Computed values

compound	symmetry	theory	birefringence	refractive index	expt.
Dy12Ge5S28	P1	r2SCANh, of the electrons alone, at long wavelengths	0.036	2.566	-
Li3AsO4	Pmn21	r2SCANh, of the electrons alone, at long wavelengths	0.019	1.614	-
Gd3AlO6	Cmc2_1	HSE06, on the structure from r2SCAN+U, of the electrons alone, at long wavelengths	0.018	1.918	-
lead tellurite (PbTeO3)	P4_1	r2SCANh, of the electrons alone, at long wavelengths	0.042	2.158	PbTeO3 (plumbotellurite, α, orthorhombic): refractive index 2.23 (at 589 nm)